Calculated properties

crystal	symmetry	system	functional	result
Ti4LiCu	Cmmm	-	r2SCAN+SOC	DOS near E$_F$ (about ±0.4 eV) 0.731 states/eV per atom
YZr3Al8	R3m	-	DFT-PBEsol	DOS near E$_F$ (about ±0.4 eV) 0.408 states/eV per atom; Hill-averaged shear modulus G$_H$ 89.02 GPa; Young's modulus (Voigt–Reuss–Hill average) 210.2 GPa; second-order elastic constant C$_{11}$ 227.6 GPa; second-order elastic constant C$_{12}$ 50.21 GPa; second-order elastic constant C$_{13}$ 53.64 GPa
PbTe	Pnma	on the lattice of TiTe	DFT-r2SCAN	DOS near E$_F$ (about ±0.4 eV) 0.324 states/eV per atom; largest normal-mode wavenumber at the simulation cell's Brillouin-zone center 220.4 cm^-1
BiIn$_6$Ba$_2$Sb	Amm2	-	DFT (LDA)	DOS near E$_F$ (about ±0.4 eV) 0.466 states/eV per atom
InPbTe	C2/m	-	DFT-PBEsol	DOS near E$_F$ (about ±0.4 eV) 0.230 states/eV per atom
gray tin (Sn)	-	-	PBEsol+SOC	DOS near E$_F$ (about ±0.4 eV) 0.092 states/eV per atom
HgCdSe$_2$	P4/mmm	-	mBEEF	DOS near E$_F$ (about ±0.4 eV) 0.272 states/eV per atom
Fe2Pd3Zn	P4/mmm	-	AM05	DOS near E$_F$ (about ±0.4 eV) 0.661 states/eV per atom; electron spin polarization in an energy window around E$_F$ -58.95 %; maximum site-projected spin moment 3.055 Bohr magnetons
Nb$_6$CN$_5$	P-31m	-	HSE12	DOS near E$_F$ (about ±0.4 eV) 0.217 states/eV per atom
Ga$_2$InY$_3$La$_3$Ge$_3$	C2	+3% biaxial strain in the (001) plane	DFT-HSE06	DOS near E$_F$ (about ±0.4 eV) 0.589 states/eV per atom; energy difference ΔE with respect to the unstrained lattice 20.13 meV atom⁻¹; half-trace of the in-plane stress tensor (compression negative) 3.829 GPa
ZnLiZr$_2$Sc$_8$	I4/mmm	-	MS-PBEl	DOS near E$_F$ (about ±0.4 eV) 1.267 states/eV per atom
RhCoAs$_2$	Pmn2$_1$	-	DFT (LDA)	DOS near E$_F$ (about ±0.4 eV) 0.531 states/eV per atom; mixing enthalpy with respect to Pnma RhAs and Pnma CoAs 44.99 meV atom⁻¹
LaYSc2Au4Si4	C2/m	-	DFT-HSE06	DOS near E$_F$ (about ±0.4 eV) 0.344 states/eV per atom
GaZr$_2$O	Cm	-	DFT-r2SCAN	DOS near E$_F$ (about ±0.4 eV) 0.646 states/eV per atom; largest normal-mode wavenumber at the simulation cell's Brillouin-zone center 448.6 cm^-1
In$_6$Sb$_3$Te$_2$Se	C2/m	-	LDA (VWN)	DOS near E$_F$ (about ±0.4 eV) 0.398 states/eV per atom
TaZrSi	I4/mmm	-	DFT-r2SCAN	DOS near E$_F$ (about ±0.4 eV) 0.471 states/eV per atom
Ru₂CaSrSiGe	P4mm	-	DFT-PBEsol	DOS near E$_F$ (about ±0.4 eV) 0.448 states/eV per atom; largest normal-mode wavenumber at the simulation cell's Brillouin-zone center 371.6 cm^-1; mixing enthalpy with respect to P4mm SrCaRu$_2$Ge$_2$ and P4mm SrCaRu$_2$Si$_2$ -4.366 meV atom⁻¹
Pt2B	P4/mmm	-	DFT-r2SCAN	DOS near E$_F$ (about ±0.4 eV) 0.267 states/eV per atom; largest normal-mode wavenumber at the simulation cell's Brillouin-zone center 278.3 cm^-1
Pt$_{10}$TaHf	C2/m	-1% biaxial strain in the (001) plane	DFT-HSE06	DOS near E$_F$ (about ±0.4 eV) 0.556 states/eV per atom; half-trace of the in-plane stress tensor (compression negative) -2.679 GPa
MoZrS$_4$	Pm	-	DFT (LDA)	DOS near E$_F$ (about ±0.4 eV) 0.611 states/eV per atom
La$_6$SbPSe$_4$	C2/m	-	r2SCAN+D4	DOS near E$_F$ (about ±0.4 eV) 0.484 states/eV per atom
IrCo$_3$Ba$_2$As$_4$	C222	-	DFT-HSE06	DOS near E$_F$ (about ±0.4 eV) 0.340 states/eV per atom; electron spin polarization in an energy window around E$_F$ 34.87 %; maximum site-projected spin moment 2.168 Bohr magnetons
Pb$_3$Ba$_4$O$_{10}$	I4/mmm	-	DFT (LDA)	DOS near E$_F$ (about ±0.4 eV) 0.517 states/eV per atom
AgAu$_2$CdBa	F222	-	vdW-DF-cx	DOS near E$_F$ (about ±0.4 eV) 0.405 states/eV per atom
SrCu2O3	Pmmn	-0.5% uniaxial strain along [001]	DFT-r2SCAN	DOS near E$_F$ (about ±0.4 eV) 0.297 states/eV per atom; energy difference ΔE with respect to the unstrained lattice 0.112 meV atom⁻¹; tension-positive uniaxial stress -0.511 GPa
Pt8Pd2ZnHg	I4/mmm	on the lattice of Pt8Ni2ZnHg	DFT-HSE06	DOS near E$_F$ (about ±0.4 eV) 0.793 states/eV per atom
SnMo$_6$Ge	Pm-3	-	DFT-HSE06	DOS near E$_F$ (about ±0.4 eV) 0.392 states/eV per atom
Ga$_2$Mn	P6/mmm	-	PBEsol+SOC	DOS near E$_F$ (about ±0.4 eV) 0.638 states/eV per atom; maximum site-projected spin moment 3.434 Bohr magnetons; max. abs. orbital moment on a single atom 0.033 Bohr magnetons
MgY3Ga2	P4/mmm	-	DFT-r2SCAN	DOS near E$_F$ (about ±0.4 eV) 0.595 states/eV per atom
MoTiW₂S₈	Pmm2	-	DFT (LDA)	DOS near E$_F$ (about ±0.4 eV) 0.297 states/eV per atom
AlZn$_3$	Pm-3m	-	DFT (LDA)	DOS near E$_F$ (about ±0.4 eV) 0.284 states/eV per atom
L10 MnIr	-	-	vdW-DF-C09	DOS near E$_F$ (about ±0.4 eV) 1.087 states/eV per atom; maximum site-projected spin moment 2.539 Bohr magnetons